## clean Si$_{0.5}$Ge$_{0.5}$(100)-p(2×2) with buckled dimers, C atom (bonded to 3 H and Si; one of 3 alike) of intact adsorbed SiMe3(NMe2), at a coverage of 0.82/nm²
r2SCAN ΔSCF on r2SCAN+rVV10 geometries results
remark: not checked against measurements; one random arrangement of the alloy
C 1s core-level shift (CLS) from the C site with 3 H and one Si as nearest neighbors in an isolated DMATMS molecule: -0.04 eV
initial-state shift ΔE$_{init}$(C 1s) relative to C bonded to 3 H and Si in a free Me3SiNMe2 molecule: 1.61 eV
C 1s binding energy shift due to final-state screening (reference: carbon attached to 3 H and one Si in an isolated SiMe3(NMe2) molecule): -1.65 eV

## SiO$_2$ (amorphous, dried, strained and exposed Si, free OH: 1.4/nm²), C atom (in C9H17N2Zr; bonded to 3 H and N; one of 4 alike) of reacted ZrCp(NMe2)3 (split into C9H17N2Zr (on O) and C2H6N (on Si)), at a coverage of 0.69/nm²
HSE06 ΔSCF on r2SCAN+rVV10 geometries results
remark: not checked against measurements; one small patch, and a learned potential made the glass; the surface is metastable, as it has a lower form; other products may be lower
C 1s core-level shift (CLS) referenced to C with 3 H and one N as bonded neighbors in an isolated ZrCp(NMe2)3 molecule: -0.01 eV

## hydroxyl-covered wurtzite-type ZnO(0001) bearing 5.6 bridge-bonded OH groups per square nanometer, C atom (in C5H14NOSn; bonded to H, 2 C and Sn) of the adsorbed product of the step O-Sn(iPr)(NMe2)2* + H2O → O-Sn(iPr)(NMe2)(OH)* + HNMe2 (earlier: Sn(iPr)(NMe2)3 binds at O-H and loses NMe2 as HNMe2), at a coverage of 0.92/nm²
PBEsol ΔSCF on r2SCAN+rVV10 geometries results
remark: not checked against measurements; the slab has an unscreened polarization field; the product may have lower forms
core-level C 1s binding-energy shift (relative to C bonded to H, 2 C and Sn in gaseous Sn(iPr)(NMe2)3): -2.18 eV

## aminated monoclinic HfO2(001), with 3.8 bridging NH2 and 3.8 bridging OH per nm², C atom (bonded to 3 H and C) of intact adsorbed EtOH, coverage 0.95 per nm²
HSE06 ΔSCF on r2SCAN+rVV10 geometries results
remark: not checked against measurements; the surface is metastable, as it has a lower form
ΔBE(C 1s) relative to the C bonded to 3 H and C in gaseous C2H5OH: -0.24 eV

## bare (110) face of InP, C atom (in C2H6N; bonded to 3 H and N; one of 2 alike) of the adsorbed product of the step Ti(NMe2)4 → Ti(NMe2)3* + NMe2*, at a coverage of 0.68/nm²
PBEsol ΔSCF on r2SCAN+rVV10 geometries results
remark: not checked against measurements; the product may have lower forms
core-level C 1s binding-energy shift relative to C bonded to 3 H and N in gaseous Ti(NMe2)4, a mean over 8 such atoms: -1.11 eV

## bare Ru(0001), C atom (bonded to 3 H and N, and to Ru of the surface; one of 2 alike) of intact adsorbed Ta(NMe2)5, coverage 0.99 per nm²
PBEsol ΔSCF on r2SCAN+rVV10 geometries results
remark: not checked against measurements; at best metastable, as a reacted form is lower
C 1s XPS chemical shift vs. C bonded to 3 H and N in gas-phase Ta[N(CH3)2]5 (adsorbate-free surface work function added): -0.37 eV

## p(2×2)-O/Ir(111) (0.25 ML, fcc hollow), C atom (bonded to H and 2 C; one of 2 alike) of intact adsorbed (1,3-cyclohexadiene)(methylcyclopentadienyl)iridium, at a coverage of 0.98/nm²
RPBE ΔSCF on r2SCAN+rVV10 geometries results
remark: not checked against measurements; partly dissociated, with a bond stretched by over 18%; a bond of the surface opens
core-level C 1s binding-energy shift (relative to C bonded to H, 2 C and Ir in gaseous Ir(MeCp)(chd), C-C 1.42 to 1.43 Å, C-Ir 2.27 Å, after adding the adsorbate-free surface's work function): -1.34 eV

## bare bixbyite In2O3(111), C atom (bonded to 3 H and N; one of 2 alike) of intact adsorbed SiMe3(NMe2), coverage 0.56 per nm²
HSE06 ΔSCF on r2SCAN+rVV10 geometries results
remark: not checked against measurements
C 1s core-level shift (CLS) from the C site with 3 H and one N as nearest neighbors in an isolated DMATMS molecule: 0.30 eV

## adsorbate-free W (110) facet, C atom (in C5H7CuO2; bonded to H and 2 C, and to 2 W of the surface) of the adsorbed product of the step Cu(acac)2 → Cu(acac)* + acac*, at a coverage of 0.88/nm²
PBEsol ΔSCF on r2SCAN+rVV10 geometries results
remark: not checked against measurements; the product may have lower forms
XPS chemical shift of C 1s vs. C bonded to 4 H in CH$_4$(g) (adsorbate-free surface work function added): -1.34 eV

## 4H-carborundum, W$_{\mathrm{i}}$ center, 4H polytype, charge +4, atom: C with 1 W at 1.87 Å and 3 Si at 1.89 to 2.06 Å, 1.9 Å from the defect
r2SCAN ΔSCF results
remark: such values missed their lab check
C 1s core-level shift relative to the same site in the perfect crystal: 2.78 eV
C 1s XPS chemical shift vs. the mean of all carbon sites in the defect-free crystal: 2.75 eV
C 1s BE shift due to initial-state effects, relative to the same lattice site in the pristine bulk: 3.40 eV
final-state term of the C 1s CLS (referenced to the equivalent site in the defect-free bulk): -0.62 eV

## hydroxylated hexagonal La2O3(0001), with 10.0 OH per nm², C atom (in C4H13HfN2O; bonded to 3 H and N; one of 4 alike) of the adsorbed product of the step O-Hf(NMe2)3* + H2O → O-Hf(NMe2)2(OH)* + HNMe2 (earlier: Hf(NMe2)4 binds at O-H and loses NMe2 as HNMe2), coverage 0.83 per nm²
PBEsol ΔSCF on r2SCAN+rVV10 geometries results
remark: not checked against measurements; one of several forms of this termination; the surface is metastable, as it has a lower form; the product may have lower forms; a little less sure, as it converged slowly
carbon 1s core-electron binding-energy shift relative to C bonded to 3 H and N in gaseous Hf(NMe2)4, averaged over 8 such atoms: -2.00 eV

## sapphire (aluminum(III) oxide), (C$_{\mathrm{O}}$–Cu$_{\mathrm{i}}$) defect complex, charge -1, atom: C with 4 Al at 1.86 to 1.95 Å and 1 Cu at 1.89 Å, part of the defect
PBEsol ΔSCF on r2SCAN geometries results
remark: such values missed their lab check; less sure, as charge may have moved towards the hole
C 1s binding energy minus that of carbon substituting for aluminum in charge state +1: -11.90 eV

## clean monoclinic ZrO$_2$($\bar{1}$11) surface, C atom (bonded to 3 H and N; C-N 1.46 Å) of intact adsorbed Zr(NMe2)4, at a coverage of 0.75/nm²
PBEsol ΔSCF on r2SCAN+rVV10 geometries results
remark: not checked against measurements; at best metastable, as a reacted form is lower
carbon 1s core-level binding-energy shift relative to gas-phase TDMAZ C bonded to 3 H and N, averaged over 8 atoms: -0.25 eV

## AlN(10$\bar{1}$0) with one OH on each surface Al atom and one H on each surface N atom, C atom (in C6H18HfN3; bonded to 3 H and N; one of 6 alike) of the adsorbed product of the step O-H* + Hf(NMe2)4 → O-Hf(NMe2)3* + HNMe2, at a coverage of 1.08/nm²
HSE06 ΔSCF on r2SCAN+rVV10 geometries results
remark: not checked against measurements; the surface is metastable, as it has a lower form; the product may have lower forms
carbon 1s core-electron binding-energy shift relative to C bonded to 3 H and N in gaseous Hf(NMe2)4, averaged over 8 such atoms: -1.10 eV

## adsorbate-free Mo (110) facet, C atom (in C6H5S; bonded to H and 2 C, and to Mo of the surface; C-C 1.43 to 1.46 Å, C-surface Mo 2.23 Å; one of 2 alike) of reacted PhSH (split into C6H5S (on Mo) and H (on Mo)), at a coverage of 0.89/nm²
PBEsol ΔSCF on r2SCAN+rVV10 geometries results
remark: not checked against measurements; other products may be lower
core-level C 1s binding-energy shift (relative to C bonded to H and 2 C in gaseous PhSH, C-C 1.39 Å, the higher in binding energy of 2 such, after adding the adsorbate-free surface's work function): -1.56 eV

## bare Cu(111), C atom (bonded to H, 2 C and Sc, and to Cu of the surface) of intact adsorbed ScCp3, coverage 1.14 per nm²
r2SCAN ΔSCF on r2SCAN+rVV10 geometries results
remark: not checked against measurements; partly dissociated, with a bond stretched by over 18%
core-level C 1s binding-energy shift (relative to C bonded to H, 2 C and Sc in gaseous ScCp3, after adding the adsorbate-free surface's work function): -0.61 eV
initial-state part of the C 1s shift (relative to C bonded to H, 2 C and Sc in gaseous ScCp3, after adding the adsorbate-free surface's work function): 1.94 eV
final-state (screening) part of the C 1s shift (relative to C bonded to H, 2 C and Sc in gaseous ScCp3, after adding the adsorbate-free surface's work function): -2.55 eV

## bare cubic TaN(100), distorted, C atom (bonded to H, 2 C and Mg, and to Ta of the surface; C-C 1.42 to 1.43 Å, C-Mg 2.38 Å, C-surface Ta 2.81 Å) of intact adsorbed MgCp2, coverage 0.65 per nm²
r2SCAN ΔSCF on r2SCAN+rVV10 geometries results
remark: not checked against measurements; the thin slab distorts; the surface is metastable, as it has a lower form; partly dissociated, with a bond stretched by over 18%; the slab is probably too thin, so it may be 0.4 eV off
core-level C 1s binding-energy shift (relative to C bonded to H, 2 C and Mg in gaseous MgCp2, after adding the adsorbate-free surface's work function): -1.54 eV
initial-state part of the C 1s shift (relative to C bonded to H, 2 C and Mg in gaseous MgCp2, after adding the adsorbate-free surface's work function): 0.69 eV
final-state (screening) part of the C 1s shift (relative to C bonded to H, 2 C and Mg in gaseous MgCp2, after adding the adsorbate-free surface's work function): -2.23 eV

## unpassivated germanium (100) in the p(2×2) tilted-dimer structure, C atom (bonded to 2 O and C) of intact adsorbed EtCOOH, at a coverage of 0.78/nm²
PBEsol ΔSCF on r2SCAN+rVV10 geometries results
remark: not checked against measurements; less sure, as electrons probably drifted into a level that the hole pulls down
C 1s XPS binding-energy shift relative to C bonded to 2 O and C in propionic acid vapor: -1.93 eV

## clean (010) face of orthorhombic NiSi (Pnma, shortest axis b), C atom (bonded to H, 2 C and Co; one of 5 alike) of intact adsorbed CoCp2, at a coverage of 0.89/nm²
PBEsol ΔSCF on r2SCAN+rVV10 geometries results
remark: not checked against measurements; the thin slab distorts; the surface is metastable, as it has a lower form; partly dissociated, with a bond stretched by over 18%; a bond of the surface opens
XPS chemical shift of C 1s vs. C bonded to 4 H in CH$_4$(g) (adsorbate-free surface work function added): -1.43 eV

## nitrided SiO2 on 4H-SiC(11-20), C atom (bonded to 1 C at 1.65 Å and 3 Si at 1.92 to 1.94 Å; bonded to the added C; 7.0 Å into the 4H-SiC from the other interface) at C on Si's site (charge 0; 6.8 Å into the 4H-SiC from the interface) in a stack
PBEsol ΔSCF on HSE06 geometries results
remark: atoms' shifts narrowly missed their lab check; one small model of the interface
ΔE$_B$(C 1s) relative to the same atom in the defect-free system: 0.64 eV
C 1s core-level shift in the initial-state approximation, with respect to the same atom in the absence of the defect: 0.75 eV
final-state relaxation contribution to the C 1s BE shift vs. the same atom with no defect: -0.11 eV

## bare (110) face of RuAl, C atom (in C8H12Pt; bonded to H, 2 C and Pt) of reacted Pt(MeCp)Me3 (split into C8H12Pt (on Al and Ru), CH3 (on Al and Ru) and H (on Ru)), at a coverage of 1.00/nm²
PBEsol ΔSCF on r2SCAN+rVV10 geometries results
remark: not checked against measurements; other products may be lower
core-level C 1s binding-energy shift (relative to C bonded to H, 2 C and Pt in gaseous Pt(MeCp)Me3, a mean over 2 such atoms, after adding the adsorbate-free surface's work function): -1.45 eV

## (0001) surface of β-Si$_3$N$_4$ with OH and NH coverages of 6.0 and 6.0 nm⁻², C atom (bonded to 2 H, C and Al; C-C 1.53 Å, C-Al 2.00 Å) of intact adsorbed AlEt3, at a coverage of 0.67/nm²
PBEsol ΔSCF on r2SCAN+rVV10 geometries results
remark: not checked against measurements; the surface is metastable, as it has a lower form
ΔBE(C 1s) vs. C bonded to 2 H, C and Al in AlEt3(g): -0.74 eV